{"compound": "copper aluminum indium selenide Cu2AlInSe4", "space_group": "I-4", "method": "DFT-LDA", "excess enthalpy over a mechanical mixture of I-42d CuInSe2 and I-42d CuAlSe2 [meV per atom]": 4.407}